Simulation summary

With optB88-vdW//rev-vdW-DF2, we obtain for H loss from Co(CH<sub>2</sub>CHCH<sub>2</sub>)(CO)<sub>3</sub>* to give Co(CH<sub>2</sub>CHCH)(CO)<sub>3</sub>* and H* on the Si-terminated (111) facet of CoSi<sub>2</sub> already carrying 6.1 Co adatoms per nm² (periodic surface cell of 1.49 square nanometres) (remark: the same calculation in rev-vdW-DF2 missed its lab check on clean surfaces' barriers; further bonds break past the saddle) an apparent activation energy relative to the gas-phase reactant of -1.43 eV.
With r2SCAN ΔSCF on r2SCAN+rVV10 geometries, we obtain for a Ti atom (in Cl3Ti; bonded to 3 Cl, and to 2 O of the surface) of the adsorbed product of the step O-H* + TiCl4 → O-TiCl3* + HCl on ZrO<sub>2</sub>(-111) (monoclinic, hydroxylated, bridging OH at 4.5 nm⁻²) (θ = 0.75 nm⁻²) (remark: not checked against measurements; the product may have lower forms; less sure for a transition metal in a compound) a Ti 2p3/2 CLS in the initial-state approximation, relative to Ti bonded to 4 Cl in an isolated TiCl<sub>4</sub> molecule of -1.66 eV.
With r2SCAN, we obtain for an ordered alloy with Sb on 1 of 16 Mo sites in Mo [Im-3m] (neutral Mo15Sb cell of symmetry Pm-3m, in tension along [100], other stresses relaxed) a volume strain ε<sub>V</sub> in tension at ε = 1% of 0.4 %, a volume strain ε<sub>V</sub> in tension at ε = 2.5% of 1.0 %, a volume strain ε<sub>V</sub> in tension at ε = 5% of 2.1 %, a volume strain ε<sub>V</sub> in tension at ε = 7.5% of 3.0 %, a volume strain ε<sub>V</sub> in tension at ε = 10% of 3.8 % and a volume strain ε<sub>V</sub> in tension at ε = 12.5% of 4.4 %.
With optB88-vdW//rev-vdW-DF2, we obtain for SiH<sub>3</sub>SiH<sub>2</sub> on the Ni/Si-terminated (111) surface of NiSi at an initial CO coverage of 8.6 nm⁻² (periodic surface cell of 1.16 square nanometres) (remark: the same calculation in rev-vdW-DF2 missed its lab check on clean surfaces; the surface itself rearranges; the layer rearranges into a higher form than its reference, and a lower one may exist) a formation energy ΔE<sub>f</sub> with respect to gaseous SiH<sub>4</sub> and H<sub>2</sub> of 0.15 eV and a coverage-induced change in adsorption energy from the clean surface (positive if weaker) of 1.16 eV.
Calculations on a complex of the hydrogen interstitial and germanium incorporated on the silicon sublattice (H<sub>i</sub>–Ge<sub>Si</sub>) in 4H-SiC (quasi-cubic (k) Si site, total magnetic moment 0 μB for q = +1 and 1 μB for q = 0, metastable configuration for q = +1) with DD-r2SCAN (remark: one charge is never the lowest (negative U)) yield an ε(+/0) − E<sub>v</sub> of 2.46 eV and an E<sub>c</sub> − ε(+/0) of 1.04 eV.
With r2SCAN, we obtain for cleavage on the (0001) plane of CrSi2 [P6222] (C40 structure, cut between atomic planes 2.10 Å apart, with Cr and Si outermost on both sides) a largest local moment μ<sub>max</sub> for a cleavage gap opened by 0.8 Å without relaxation of 0.72 Bohr magnetons, a largest local moment μ<sub>max</sub> for a cleavage gap opened by 1.05 Å without relaxation of 1.33 Bohr magnetons, a largest local moment μ<sub>max</sub> for a cleavage gap opened by 1.4 Å without relaxation of 1.89 Bohr magnetons, a largest local moment μ<sub>max</sub> for a cleavage gap opened by 1.9 Å without relaxation of 1.97 Bohr magnetons, a largest local moment μ<sub>max</sub> for a cleavage gap opened by 2.6 Å without relaxation of 2.01 Bohr magnetons and a largest local moment μ<sub>max</sub> for a cleavage gap opened by 3.6 Å without relaxation of 2.02 Bohr magnetons.
Calculations on an Rh atom dissolved interstitially in amorphous Si<sub>4</sub>O<sub>5</sub>N<sub>2</sub> (total cell charge +1, mean over cells of the lowest-energy site) with r2SCAN (remark: this method missed its lab check; a learned potential made the glass) yield a nearest-neighbor distance of Rh of 2.04 angstrom.
Calculations on Ti<sub>2</sub>AlC [No. 194] (Mn+1AXn (MAX) phase, pulled along [0001], remaining stress components fully relaxed) with PBEsol (remark: not checked against measurements) yield an engineering tensile strain at peak stress of 22.5 %.
With TASK on r2SCAN+rVV10 geometries, we obtain for HfS<sub>2</sub> (P-3m1) with V replacing 4.17% of the Hf atoms, i.e. 6.2×10²⁰ V atoms per cm³ (ordered uncharged dopants in a bulk layered crystal, r2SCAN+rVV10-optimized lattice of the undoped material, spin-orbit effects ignored) (remark: not checked against measurements) a calculated average energy of the lowest in-gap majority-spin V d state, referenced to the valence band maximum of 0.23 eV, a calculated bottom of the lowest majority-spin V d level in the gap (above the valence band edge) of 0.17 eV, a calculated upper edge of the lowest majority-spin V d gap state, relative to the VBM of 0.29 eV, a filling of the lowest majority-spin V d level in the gap of 50 % and a share on V of the lowest majority-spin V d level in the gap of 73 %.
With r2SCAN, we obtain for an O atom (bonded to 2 In and 1 Ga; 2.72 Å from the defect) at an O vacancy (charge 0; the missing O was bonded to 3 Ga; nearest metals Ga at 1.5 Å, Ga at 1.6 Å, Ga at 2.4 Å, In at 3.4 Å and Ga at 3.4 Å) in non-crystalline In-Ga oxide of metal composition In:Ga = 1:1 (remark: not checked against measurements; a learned potential made the glass; with the core hole its sign may differ) an initial-state O 1s core-level binding energy shift relative to the O average in the defect-free film of 0.00 eV and an initial-state O 1s core-level binding energy shift relative to the same atom in the defect-free structure of 0.07 eV.
Calculations on an Al atom (in CH4Al; bonded to H and C, and to 2 Cl of the surface) of reacted AlHMe2 (split into CH4AlCl (with Cl from the slab, on Cl) and CH3 (on Si)) on Si(100)-(2×1), with one Cl on each dimer atom (coverage 0.85 per nm²) with r2SCAN on r2SCAN+rVV10 geometries (remark: other products may be lower) yield a ground-state QTAIM charge of Al of 2.27 e, a Bader charge on Al in the core-hole state, including the charge of the hole of 2.28 e and a screening electrons gained by the adsorbate with the core hole (Bader count, which overstates charge transfer) of 0.44.
With PBE0-D3(BJ)//ωB97X-D3(BJ), we obtain for the gas-phase ion-pair formation e⁻ + SbCl2(NHtBu) → SbCl2⁻ + NHtBu⁺ (rearranged) + e⁻ (remark: not checked against measurements; a ground state's spin is unsure) a thermochemical threshold at 0 K of 5.77 eV.
Calculations on solute Sn atoms in HfN [No. 225] (rich limits from the elemental reference phases or the onset of spontaneous vacancy formation, neglecting secondary compound phases) with r2SCAN (remark: not checked against measurements) yield an equilibrium activation energy for diffusion by the interstitial mechanism, relative to its most stable site (Hf-rich limit) of 10.17 eV and an equilibrium activation energy for diffusion by the interstitial mechanism, relative to its most stable site (N-rich limit) of 11.05 eV.
With optB88-vdW on rev-vdW-DF2 geometries, we obtain for an ordered monolayer of the thiol C12H26S (R-SH → RS* + H*, R = dodecyl, H* on a surface anion) on bare La<sub>2</sub>O<sub>3</sub>(0001) in its hexagonal polymorph (remark: this kind of calculation missed its lab check; at one density or more, includes a rearrangement of the surface) a most stable coverage by energy per molecule (among 2.99, 3.74 and 4.99) of 3.74 molecules/nm².
Calculations on the reaction 5 Sc(MeCp)3(g) + 9/2 SiCl4(g) → Sc5Si3(s) + 15 cyclo[C(CH2)CHCHCHCH](g) + 3/2 SiCl2(g) + 15 HCl(g) with CCSD(T) with measured sublimation enthalpies and rev-vdW-DF2's formation energy of the solid yield a ΔH<sub>rxn</sub>(298 K) of 43.22 eV.
With r2SCAN on r2SCAN+rVV10 geometries, we obtain for one Ne atom in amorphous LaAlO<sub>3</sub> network (remark: not checked against measurements; a learned potential made the glass; in some cells the top is approximate, as no saddle converged, or a structure isn't fully relaxed, or a lower site may be missing) an activation energy for diffusion, from the most stable site to the top of the easiest path through the glass (median of 5 cells) of 1.53 eV.